crystal & symmetry & system & method & remark & result \\
\hline
CoGa2Al6 & P-62m & (10-10) surface, 11.8 Å film & DFT-HSE06 & - & density of states within about 0.2 eV of the Fermi energy 0.326 states/eV per atom \\
CaGaAlS4 & C2/c & Zn substituting for Ga, 1 in 6 & DFT (LDA) & doubtful & net magnetic moment of the simulation cell (spin only) 0.475 Bohr magnetons; maximum local spin moment 0.111 Bohr magnetons \\
ordered Hf$_{0.8}$Zr$_{0.2}$Se$_{1.6}$Te$_{0.4}$ & - & neutral Zr antisite on the Hf site (site 2 of 4) in a sheet, 30-atom cell & sX-LDA & doubtful: the cell may not be fully relaxed & CBM depth below vacuum 5.28 eV \\
SnPt$_7$ & Fm$\bar{3}$m, cubic & neutral Pt-site vacancy (next to 12 Pt), 32-atom cell & DFT-r2SCAN & - & density of states within about 0.4 eV of the Fermi energy 0.969 states/eV per atom \\
CaPb2Te3 & P-3m1 & - & DFT-PBEsol & - & wavenumber of the lowest-lying optical phonon at the Brillouin zone centre (negative if imaginary) 47.71 cm-1 \\
Co$_6$BSnPb & F$\bar{4}$3m, cubic & - & BEEF-vdW & - & E$_f$ 0.12 eV/atom \\
TaNi5 & Cmmm & (100) surface, 5.4 Å film & DFT-r2SCAN & - & density of states within about 0.2 eV of the Fermi energy 1.095 states/eV per atom \\
B$_{48}$C$_{11}$As & Cm, monoclinic & - & DFT-HSE06 & - & computed largest gap near E$_F$ 3.388 eV; computed occupied-unoccupied gap 0.000 eV \\